First-principles data

Scandium on the aluminum site neighboring a missing aluminum atom in wurtzite AlN (space group P63mc) (charge -1, spin 1, about Cs symmetry, nucleus: N with 3 Al at 1.87 to 1.89 Å, with the most spin, mean of 2 alike) was studied in HSE06, where its ¹⁴N HFC principal value Aii (lowest in magnitude) equals -3.20 MHz, its principal component of A(¹⁴N) with the second-largest magnitude equals -3.36 MHz, its ¹⁴N hyperfine A-tensor eigenvalue with the largest absolute value equals 51.8 MHz and its core spin-polarisation contribution to the ¹⁴N Fermi contact term equals -18.2 MHz. Within HSE06, Cd on Ga's site next to Sc on Ga's site in wurtzite GaN (space group P63mc) (charge 0, spin 1/2, about Cs symmetry, nucleus: N with 2 Ga at 1.89 Å, 1 Sc at 2.04 Å and 1 Cd at 2.14 Å, 3.49 Å from the atom with the most spin) is found to have a ¹⁴N HFC principal value Aii (lowest in magnitude) of -1.92 MHz, a principal component of A(¹⁴N) with the second-largest magnitude of -1.98 MHz, a ¹⁴N hyperfine A-tensor eigenvalue with the largest absolute value of 8.59 MHz and a core spin-polarisation contribution to the ¹⁴N Fermi contact term of -3.48 MHz.